Simulation summary

Mg_Ti in antiferrodistortive strontium titanium oxide (charge -1, spin 1/2, about C1 symmetry, nucleus: Sr with 12 O at 2.61 to 2.92 Å, 2.61 Å from the atom with the most spin) was studied in r2SCAN on HSE06 geometries (remark: this charge is never the stable one; some of the distortion may be the host's own), where its nuclear quadrupole coupling constant of ⁸⁷Sr equals 14.6 MHz and its net unpaired spin inside the atomic Voronoi polyhedron equals -0.003 electrons.